Computed values

| Crystal | Case | Method | Remark | Isotropic ²⁹Si hyperfine coupling a [MHz] | Axial ²⁹Si hyperfine coupling b (A∥ = a + 2b) [MHz] |
|---|---|---|---|---|---|
| Si-I | Os interstitial, charge -1, spin 1/2, about D2d symmetry, nucleus: Si with 4 Si at 2.35 to 2.36 Å, 4.48 Å from the atom with the most spin, mean of 4 alike | r²SCAN on HSE06 geometries | the isotropic part lacks core polarization | 2.94 | -0.15 |